We ran DFT-r2SCAN on Ti3SnN (space group Cmcm, #63) and found that its degree of current spin polarization (negative when minority-spin dominated) is 0.00 %, its minimum plasma frequency over all directions is 1.66 eV, its plasma frequency maximized over polarization directions is 4.13 eV, its ρλ product is 17.7 10⁻¹⁶ Ω m², its minimum ρλ over the transport axes is 8.7 10⁻¹⁶ Ω m² and its resistivity scaling figure of merit ρ_0 × λ (worst axis) is 49.3 10⁻¹⁶ Ω m².
We ran DFT-r2SCAN on Ag3Au3In (space group Imm2, #44) and found that its degree of current spin polarization (negative when minority-spin dominated) is 0.00 %, its minimum plasma frequency over all directions is 6.51 eV, its plasma frequency maximized over polarization directions is 7.81 eV, its ρλ product is 11.3 10⁻¹⁶ Ω m², its minimum ρλ over the transport axes is 9.6 10⁻¹⁶ Ω m² and its resistivity scaling figure of merit ρ_0 × λ (worst axis) is 14.2 10⁻¹⁶ Ω m².
When Mg2AgB3 (space group P-3m1, #164) is calculated with DFT-r2SCAN, the degree of current spin polarization (negative when minority-spin dominated) is 0.00 %.
When KBa3Hf2Nb2O12 (space group R-3m) is calculated with r2SCAN+rVV10, the degree of current spin polarization (negative when minority-spin dominated) is 0.00 %, the RMS Fermi velocity v_F,rms is 3.97 10⁵ m/s, the minimum plasma frequency over all directions is 0.16 eV, the ρλ product is 64.8 10⁻¹⁶ Ω m², the minimum ρλ over the transport axes is 43.4 10⁻¹⁶ Ω m² and the ω_p,a is 2.13 eV.
When Mo2Ru (space group I4/mmm, #139) is calculated with DFT-r2SCAN, the degree of current spin polarization (negative when minority-spin dominated) is 0.00 %, the minimum plasma frequency over all directions is 5.92 eV, the plasma frequency maximized over polarization directions is 6.97 eV, the ρλ product is 6.2 10⁻¹⁶ Ω m², the minimum ρλ over the transport axes is 5.5 10⁻¹⁶ Ω m² and the resistivity scaling figure of merit ρ_0 × λ (worst axis) is 8.4 10⁻¹⁶ Ω m².
We ran DFT-r2SCAN on SiP4 (space group R-3m, #166) and found that its degree of current spin polarization (negative when minority-spin dominated) is 0.00 %, its minimum plasma frequency over all directions is 8.74 eV, its plasma frequency maximized over polarization directions is 9.07 eV, its ρλ product is 7.9 10⁻¹⁶ Ω m², its minimum ρλ over the transport axes is 7.5 10⁻¹⁶ Ω m² and its resistivity scaling figure of merit ρ_0 × λ (worst axis) is 8.1 10⁻¹⁶ Ω m².
When ScTiPd3 (space group I4mm, #107) is calculated with DFT-r2SCAN, the degree of current spin polarization (negative when minority-spin dominated) is 0.00 %, the minimum plasma frequency over all directions is 2.24 eV, the plasma frequency maximized over polarization directions is 4.43 eV, the ρλ product is 14.9 10⁻¹⁶ Ω m², the minimum ρλ over the transport axes is 11.4 10⁻¹⁶ Ω m² and the resistivity scaling figure of merit ρ_0 × λ (worst axis) is 40.1 10⁻¹⁶ Ω m².
When HgSbTeO6 (space group P312) is calculated with r2SCAN+rVV10, the degree of current spin polarization (negative when minority-spin dominated) is 0.00 %, the RMS Fermi velocity v_F,rms is 4.52 10⁵ m/s, the minimum plasma frequency over all directions is 1.64 eV, the ρλ product is 35.4 10⁻¹⁶ Ω m², the minimum ρλ over the transport axes is 28.1 10⁻¹⁶ Ω m² and the resistivity scaling figure of merit ρ_0 × λ (worst axis) is 74.2 10⁻¹⁶ Ω m².
When CaCu4N2 (space group P42/mnm) is calculated with DFT-r2SCAN, the degree of current spin polarization (negative when minority-spin dominated) is 0.00 %, the minimum plasma frequency over all directions is 2.16 eV, the plasma frequency maximized over polarization directions is 3.92 eV, the ρλ product is 19.5 10⁻¹⁶ Ω m², the minimum ρλ over the transport axes is 10.2 10⁻¹⁶ Ω m² and the resistivity scaling figure of merit ρ_0 × λ (worst axis) is 35.7 10⁻¹⁶ Ω m².
When TaCr2 (space group Fd-3m, #227) is calculated with r2SCAN+rVV10, the degree of current spin polarization (negative when minority-spin dominated) is 0.00 %, the RMS Fermi velocity v_F,rms is 3.25 10⁵ m/s, the minimum plasma frequency over all directions is 4.18 eV, the ρλ product is 10.2 10⁻¹⁶ Ω m², the minimum ρλ over the transport axes is 10.2 10⁻¹⁶ Ω m² and the resistivity scaling figure of merit ρ_0 × λ (worst axis) is 10.2 10⁻¹⁶ Ω m².
When PdIn (space group P63/mmc, #194) is calculated with r2SCAN+rVV10, the degree of current spin polarization (negative when minority-spin dominated) is 0.00 %, the RMS Fermi velocity v_F,rms is 10.81 10⁵ m/s, the minimum plasma frequency over all directions is 5.06 eV, the ρλ product is 10.9 10⁻¹⁶ Ω m², the minimum ρλ over the transport axes is 8.9 10⁻¹⁶ Ω m² and the resistivity scaling figure of merit ρ_0 × λ (worst axis) is 20.6 10⁻¹⁶ Ω m².
When MoN (molybdenum mononitride) (space group Pm-3m, #221) is calculated with DFT-r2SCAN, the degree of current spin polarization (negative when minority-spin dominated) is 0.00 %, the minimum plasma frequency over all directions is 5.29 eV, the plasma frequency maximized over polarization directions is 5.29 eV, the ρλ product is 10.2 10⁻¹⁶ Ω m², the minimum ρλ over the transport axes is 10.2 10⁻¹⁶ Ω m² and the resistivity scaling figure of merit ρ_0 × λ (worst axis) is 10.2 10⁻¹⁶ Ω m².
When PoTe (space group Fm-3m) is calculated with r2SCAN+rVV10, the degree of current spin polarization (negative when minority-spin dominated) is 0.00 %, the RMS Fermi velocity v_F,rms is 17.20 10⁵ m/s, the minimum plasma frequency over all directions is 11.28 eV, the ρλ product is 6.7 10⁻¹⁶ Ω m², the minimum ρλ over the transport axes is 6.7 10⁻¹⁶ Ω m² and the resistivity scaling figure of merit ρ_0 × λ (worst axis) is 6.7 10⁻¹⁶ Ω m².
We ran DFT-r2SCAN on Mg2Re4Si5 (space group Ibam, #72) and found that its degree of current spin polarization (negative when minority-spin dominated) is 0.00 %, its minimum plasma frequency over all directions is 1.29 eV, its plasma frequency maximized over polarization directions is 3.14 eV, its ρλ product is 33.8 10⁻¹⁶ Ω m², its minimum ρλ over the transport axes is 16.8 10⁻¹⁶ Ω m² and its resistivity scaling figure of merit ρ_0 × λ (worst axis) is 83.8 10⁻¹⁶ Ω m².
We ran r2SCAN+rVV10 on MgHf3S6 (space group R-3, #148) and found that its degree of current spin polarization (negative when minority-spin dominated) is 0.00 %, its RMS Fermi velocity v_F,rms is 5.72 10⁵ m/s, its minimum plasma frequency over all directions is 0.84 eV, its ρλ product is 20.7 10⁻¹⁶ Ω m², its minimum ρλ over the transport axes is 14.0 10⁻¹⁶ Ω m² and its resistivity scaling figure of merit ρ_0 × λ (worst axis) is 415.8 10⁻¹⁶ Ω m².
We ran DFT-r2SCAN on AgCd3 (space group P-6m2, #187) and found that its degree of current spin polarization (negative when minority-spin dominated) is 0.00 %, its minimum plasma frequency over all directions is 7.72 eV, its plasma frequency maximized over polarization directions is 7.77 eV, its ρλ product is 11.8 10⁻¹⁶ Ω m², its minimum ρλ over the transport axes is 11.3 10⁻¹⁶ Ω m² and its resistivity scaling figure of merit ρ_0 × λ (worst axis) is 13.0 10⁻¹⁶ Ω m².
When TaNbO3F3 (space group R3m, #160) is calculated with DFT-r2SCAN, the degree of current spin polarization (negative when minority-spin dominated) is 0.00 %, the minimum plasma frequency over all directions is 0.89 eV, the plasma frequency maximized over polarization directions is 3.32 eV, the ρλ product is 29.2 10⁻¹⁶ Ω m², the minimum ρλ over the transport axes is 20.2 10⁻¹⁶ Ω m² and the resistivity scaling figure of merit ρ_0 × λ (worst axis) is 271.0 10⁻¹⁶ Ω m².
We ran DFT-r2SCAN on NaBa2SrTi2Ta2O12 (space group R-3m, #166) and found that its degree of current spin polarization (negative when minority-spin dominated) is 0.00 %, its minimum plasma frequency over all directions is 0.38 eV, its plasma frequency maximized over polarization directions is 2.12 eV, its ρλ product is 59.5 10⁻¹⁶ Ω m², its minimum ρλ over the transport axes is 40.4 10⁻¹⁶ Ω m² and its RMS Fermi velocity v_F,rms is 3.62 10⁵ m/s.
We ran r2SCAN+rVV10 on TlSbAsO6 (space group P312, #149) and found that its degree of current spin polarization (negative when minority-spin dominated) is 0.00 %, its RMS Fermi velocity v_F,rms is 3.85 10⁵ m/s, its minimum plasma frequency over all directions is 2.43 eV, its ρλ product is 26.9 10⁻¹⁶ Ω m², its minimum ρλ over the transport axes is 19.7 10⁻¹⁶ Ω m² and its resistivity scaling figure of merit ρ_0 × λ (worst axis) is 33.0 10⁻¹⁶ Ω m².
We ran DFT-r2SCAN on Ta2In2CS2 (space group R-3m) and found that its degree of current spin polarization (negative when minority-spin dominated) is 0.00 %, its minimum plasma frequency over all directions is 2.53 eV, its plasma frequency maximized over polarization directions is 6.93 eV, its ρλ product is 14.2 10⁻¹⁶ Ω m², its minimum ρλ over the transport axes is 10.4 10⁻¹⁶ Ω m² and its resistivity scaling figure of merit ρ_0 × λ (worst axis) is 52.2 10⁻¹⁶ Ω m².
When GaAl2C (space group P-3m1, #164) is calculated with DFT-r2SCAN, the degree of current spin polarization (negative when minority-spin dominated) is 0.00 %, the minimum plasma frequency over all directions is 0.77 eV, the plasma frequency maximized over polarization directions is 7.64 eV, the ρλ product is 16.8 10⁻¹⁶ Ω m², the minimum ρλ over the transport axes is 11.3 10⁻¹⁶ Ω m² and the RMS Fermi velocity v_F,rms is 13.33 10⁵ m/s.
We ran r2SCAN+rVV10 on Pb3SbTe2 (space group P-3m1, #164) and found that its degree of current spin polarization (negative when minority-spin dominated) is 0.00 %, its RMS Fermi velocity v_F,rms is 5.24 10⁵ m/s, its minimum plasma frequency over all directions is 3.78 eV, its ρλ product is 16.6 10⁻¹⁶ Ω m², its minimum ρλ over the transport axes is 15.6 10⁻¹⁶ Ω m² and its resistivity scaling figure of merit ρ_0 × λ (worst axis) is 18.9 10⁻¹⁶ Ω m².
When InF2 (space group Fm-3m, #225) is calculated with r2SCAN+rVV10, the degree of current spin polarization (negative when minority-spin dominated) is 0.00 %, the RMS Fermi velocity v_F,rms is 4.38 10⁵ m/s, the minimum plasma frequency over all directions is 3.79 eV, the ρλ product is 15.7 10⁻¹⁶ Ω m², the minimum ρλ over the transport axes is 15.7 10⁻¹⁶ Ω m² and the resistivity scaling figure of merit ρ_0 × λ (worst axis) is 15.7 10⁻¹⁶ Ω m².
When Ta6Te5 (space group Cmcm) is calculated with DFT-r2SCAN, the degree of current spin polarization (negative when minority-spin dominated) is 0.00 %, the minimum plasma frequency over all directions is 0.32 eV, the largest r2SCAN plasma frequency ω_p over all directions is 1.96 eV, the ρλ product is 75.3 10⁻¹⁶ Ω m², the minimum ρλ over the transport axes is 32.7 10⁻¹⁶ Ω m² and the resistivity scaling figure of merit ρ_0 × λ (worst axis) is 558.7 10⁻¹⁶ Ω m².
We ran DFT-r2SCAN on TaS (tantalum monosulfide) (space group P-6m2, #187) and found that its degree of current spin polarization (negative when minority-spin dominated) is 0.00 %, its minimum plasma frequency over all directions is 6.28 eV, its plasma frequency maximized over polarization directions is 8.03 eV, its ρλ product is 7.4 10⁻¹⁶ Ω m², its minimum ρλ over the transport axes is 5.8 10⁻¹⁶ Ω m² and its resistivity scaling figure of merit ρ_0 × λ (worst axis) is 8.5 10⁻¹⁶ Ω m².
When Pt2Ag4Ga (space group I4/mmm) is calculated with DFT-r2SCAN, the degree of current spin polarization (negative when minority-spin dominated) is 0.00 %, the minimum plasma frequency over all directions is 7.32 eV, the plasma frequency maximized over polarization directions is 7.64 eV, the ρλ product is 11.4 10⁻¹⁶ Ω m², the minimum ρλ over the transport axes is 11.4 10⁻¹⁶ Ω m² and the resistivity scaling figure of merit ρ_0 × λ (worst axis) is 11.5 10⁻¹⁶ Ω m².
We ran r2SCAN+rVV10 on TaAu2 (space group P6/mmm, #191) and found that its degree of current spin polarization (negative when minority-spin dominated) is 0.00 %, its RMS Fermi velocity v_F,rms is 7.83 10⁵ m/s, its minimum plasma frequency over all directions is 3.27 eV, its ρλ product is 16.1 10⁻¹⁶ Ω m², its minimum ρλ over the transport axes is 8.4 10⁻¹⁶ Ω m² and its resistivity scaling figure of merit ρ_0 × λ (worst axis) is 29.8 10⁻¹⁶ Ω m².
We ran DFT-r2SCAN on ScGe3 (space group Cmcm) and found that its degree of current spin polarization (negative when minority-spin dominated) is 0.00 %, its minimum plasma frequency over all directions is 3.44 eV, its plasma frequency maximized over polarization directions is 6.16 eV, its ρλ product is 14.9 10⁻¹⁶ Ω m², its minimum ρλ over the transport axes is 11.6 10⁻¹⁶ Ω m² and its resistivity scaling figure of merit ρ_0 × λ (worst axis) is 29.1 10⁻¹⁶ Ω m².
We ran DFT-r2SCAN on Rh4Si3As (space group Cmc21, #36) and found that its degree of current spin polarization (negative when minority-spin dominated) is 0.00 %, its minimum plasma frequency over all directions is 1.61 eV, its plasma frequency maximized over polarization directions is 4.90 eV, its ρλ product is 30.2 10⁻¹⁶ Ω m², its minimum ρλ over the transport axes is 13.6 10⁻¹⁶ Ω m² and its resistivity scaling figure of merit ρ_0 × λ (worst axis) is 84.2 10⁻¹⁶ Ω m².
We ran DFT-r2SCAN on Sn5Te6 (space group R-3m, #166) and found that its degree of current spin polarization (negative when minority-spin dominated) is 0.00 %, its minimum plasma frequency over all directions is 2.10 eV, its plasma frequency maximized over polarization directions is 2.68 eV, its ρλ product is 37.1 10⁻¹⁶ Ω m², its minimum ρλ over the transport axes is 32.8 10⁻¹⁶ Ω m² and its resistivity scaling figure of merit ρ_0 × λ (worst axis) is 50.5 10⁻¹⁶ Ω m².
We ran DFT-r2SCAN on Sc3TeSe (space group P63mc, #186) and found that its degree of current spin polarization (negative when minority-spin dominated) is 0.00 %, its minimum plasma frequency over all directions is 1.08 eV, its plasma frequency maximized over polarization directions is 1.77 eV, its ρλ product is 41.8 10⁻¹⁶ Ω m², its minimum ρλ over the transport axes is 31.2 10⁻¹⁶ Ω m² and its resistivity scaling figure of merit ρ_0 × λ (worst axis) is 130.7 10⁻¹⁶ Ω m².
When CsCl-type LuIr is calculated with DFT-r2SCAN, the degree of current spin polarization (negative when minority-spin dominated) is 0.00 %, the minimum plasma frequency over all directions is 3.96 eV, the plasma frequency maximized over polarization directions is 3.96 eV, the ρλ product is 19.8 10⁻¹⁶ Ω m², the minimum ρλ over the transport axes is 19.8 10⁻¹⁶ Ω m² and the resistivity scaling figure of merit ρ_0 × λ (worst axis) is 19.8 10⁻¹⁶ Ω m².